Calculated properties

Within r2SCAN with HSE06 band edges, the Ca self-interstitial (Ca_i) in orthorhombic calcium lutetium oxide CaLu2O4 (space group Pnma, No. 62) (remark: further charges may be stable) is found to have an unpaired electron count at charge +2 of 0.00 and an unpaired electron count at charge +1 of 1.
Within r2SCAN with HSE06 band edges, a Na-site vacancy (V_Na) in orthorhombic cesium sodium titanium oxide CsNaTiO3 (space group Cmcm, No. 63) (remark: further charges may be stable) is found to have an unpaired electron count at charge 0 of 1 and an unpaired electron count at charge -1 of 0.00.
O vacancy in Y2WO6 (space group P212121) (site 4a at 0.08 0.84 0.03) was studied in r2SCAN with HSE06 band edges (remark: further charges may be stable), where its unpaired electron count at charge +2 equals 0.00, its unpaired electron count at charge +1 equals 1 and its unpaired electron count at charge 0 equals 2.
Within r2SCAN with HSE06 band edges, S replacing O (S_O) in orthorhombic SbP5O14 (space group Pnma, No. 62) (site 8d at 0.01 0.63 0.16) (remark: further charges may be stable) is found to have an unpaired electron count at charge +2 of 0.00, an unpaired electron count at charge +1 of 1 and an unpaired electron count at charge 0 of 0.00.
Mg replacing La (Mg_La) in stillwellite-type LaSiBO5 (space group P31, No. 144) was studied in r2SCAN with HSE06 band edges (remark: further charges may be stable), where its unpaired electron count at charge 0 equals 1 and its unpaired electron count at charge -1 equals 0.00.
O replacing N (O_N) in monoclinic Sr(SCN)2 (space group C2/c, No. 15) was studied in r2SCAN with HSE06 band edges, where its unpaired electron count at charge +1 equals 0.00, its unpaired electron count at charge 0 equals 1 and its unpaired electron count at charge -1 equals 0.00.
S replacing O (S_O) in orthorhombic molybdenum oxide MoO3 (space group Pna21, No. 33) (site 4a at 0.2 0.29 0.46) was studied in r2SCAN with HSE06 band edges (remark: further charges may be stable), where its unpaired electron count at charge +4 equals 0.00, its unpaired electron count at charge +3 equals 1, its unpaired electron count at charge +1 equals 1 and its unpaired electron count at charge 0 equals 0.00.
N replacing S (N_S) in orthorhombic Mg2ZnSe2S (space group Cmc21, No. 36) was studied in r2SCAN with HSE06 band edges (remark: further charges may be stable), where its unpaired electron count at charge 0 equals 1 and its unpaired electron count at charge -1 equals 0.00.